DFT results

Compound; Space group; Case; Functional; Remark; Result
interstitial S inside the layer in free-standing monolayer 2H-WS2; -; -; rev-vdW-DF2; "the same atoms are lower as another defect; such values missed their lab check"; "(+2/+1) defect level above the top of the valence band -0.51 eV; (+2/+1) defect level below the bottom of the conduction band 2.37 eV; position of the +2/+1 defect transition level relative to E_vac -6.44 eV; (+1/0) defect level above the top of the valence band 0.18 eV; (+1/0) defect level below the bottom of the conduction band 1.68 eV; position of the +1/0 defect transition level relative to E_vac -5.74 eV"
t-Hf0.5Zr0.5O2 (110) slab in vacuum (P42/nmc, 6 cation layers); -; indexed on a 3.6 × 3.6 × 5.2 Å cell, Hf and Zr in alternate planes, with 2 × (O replaced by NH) on each face per 26 Å² cell; r2SCAN+rVV10; "not checked against measurements; it may have no barrier to the lower form; only metastable"; "mean surface M–(μ_3-O) bond distance 2.13 Å; mean QTAIM charge of surface O with 3 nearest-neighbour cations -1.34 e"
one NO molecule on suspended single-layer h-BN with a tetravacancy (one N plus its three neighbors) whose 6 edge atoms are substituted with O; -; -; rev-vdW-DF2 on r2SCAN+rVV10 geometries; r2SCAN+rVV10 missed its lab check on the few such cases measured; "adsorption energy (in its physisorption well on the way in, negative if bound) -0.174 eV; adsorption energy (in its physisorption well on the way out, negative if bound) -0.087 eV"
gaseous AlH(nPr); -; name: hydrido(propyl)aluminium; binary-encounter-Bethe (BEB) theory on Hartree-Fock orbitals with an ωB97M-V threshold; not checked against measurements; "maximum total electron-impact ionization cross section 12.2 Å²; E(σ_max) for electron-impact ionization 64 eV"
Li2PdH2; I4/mmm, #139; r2SCAN structure; PBEsol + Boltzmann transport with a constant mean free path; "the same calculation in r2SCAN missed its lab check; so anisotropic that a polycrystal's value can lie far from the mean"; "ordinary Hall coefficient for B ∥ a and ω_cτ ≪ 1 at 295 K (R_H < 0 for electrons) -5.14 ×10⁻¹⁰ m³/C; 295 K low-field ordinary Hall coefficient (B along c, electrons negative, holes positive) -6.01 ×10⁻¹⁰ m³/C; orientationally averaged weak-field ordinary Hall coefficient at 295 K -5.43 ×10⁻¹⁰ m³/C"
diamond cubic Si; Fd-3m; S on Si's site next to a vacancy of Si, charge +1, spin 1/2, about Cs symmetry, nucleus: Si with 4 Si at 2.35 to 2.36 Å, 5.89 Å from the atom with the most spin; r2SCAN on HSE06 geometries; -; integrated spin magnetization in the atom's Voronoi volume 0.015 electrons
octamethylcyclotetrasiloxane adsorbed on hydroxylated α-Al2O3(0001), with 15.3 bridging OH per nm²; -; coverage 0.73 per nm², intact; HSE06-D3//r2SCAN+rVV10; not checked against measurements; E_ad (negative values indicate attraction to the surface) -1.27 eV
AlF3(ads) on CoAl(110) with Al/Co termination; -; -; RPBE//rev-vdW-DF2; the same calculation in rev-vdW-DF2 missed its lab check on binding energies; "harmonic ΔG_ads at 200 °C, 10 Pa 0.07 eV; harmonic ΔG_ads at 300 °C, 10 Pa 0.32 eV; harmonic ΔG_ads at 400 °C, 10 Pa 0.57 eV"